Simulation summary

AgMg<sub>2</sub>AlTe<sub>4</sub> (#121), magnesium on the aluminum site by the study of a defect (r2SCAN+rVV10, against HSE06's band edges) -> defect formation energy at mid-gap under the most favorable growth conditions 0.13 eV
VWO<sub>4</sub> (#60) by HSE06 -> computed bandgap energy 0.00 eV
LuCoC<sub>2</sub> (#38), (100) surface plane by the study of a molecule's splitting in DFT (r2SCAN, on a path from the gas that only a learned potential relaxed) (remark: on (100)) -> dissociative adsorption barrier of gas-phase H<sub>2</sub> (r2SCAN) 0 eV
W2Si (Fddd), (011) surface by r2SCAN -> surface energy γ 2.75 J/m²
Ca<sub>12</sub>ThTi<sub>11</sub>(BO<sub>3</sub>)<sub>24</sub> (#2) by HSE06 -> computed bandgap energy 4.85 eV
La<sub>7</sub>Cu<sub>16</sub>InO<sub>32</sub> (#5) by HSE06 -> formation energy per atom -1.57 eV per atom
Zn<sub>2</sub>ScSbO<sub>6</sub> (#146) by r2SCAN+rVV10 -> magnetic moment per atom 0.00 Bohr magnetons per atom
calcium ferrite-type magnesium aluminate (#62), neutral oxygen vacancy by r2SCAN -> M<sub>tot</sub>(with vacancy) − M<sub>tot</sub>(pristine) 0.00 Bohr magnetons
Mn6AlGe (P4/mmm), no spin by r2SCAN -> volume 11.1 Å^3/atom
NbW (Cmmm), (001) surface by the study of adsorption in HSE06 (starting from r2SCAN's structures) -> CO adsorption energy (HSE06) -2.37 eV
HoAgSeS (#156), start: r²SCAN by G0W0 from r2SCAN (remark: 4f levels left out) -> minimum direct band gap E<sub>g</sub> (G0W0 on r2SCAN) 3.14 eV, lowest direct bandgap relative to the fundamental bandgap (one-shot GW from r2SCAN) 0.00 eV
WRu<sub>7</sub> (#187) by r2SCAN -> formation energy per atom -0.04 eV per atom
perovskite HoVO<sub>3</sub> by r2SCAN+U -> formation energy per atom -3.33 eV per atom
V16Se15Br (Cm) by r2SCAN -> largest atomic magnetic moment 2.46 Bohr magnetons, saturation magnetization 0.00 T, energy gain of the FM state over the most stable alternative spin configuration -211 meV per magnetic atom
ZnMo<sub>2</sub>O<sub>7</sub> (#4), zinc-site titanium by the study of a defect in HSE06 (with r2SCAN's lattice and size correction) -> donor ionisation energy E<sub>C</sub> − E<sub>D</sub> calculated with HSE06 1.42 eV, defect acceptor ionization energy E<sub>A</sub> − E<sub>V</sub> calculated with HSE06 4.42 eV, distance of the deepest charge transition level from the closer band edge, calculated with HSE06 2.05 eV
Ag16Ga7Al8BSe32 (I-4) by HSEsol -> volume 23.7 Å^3/atom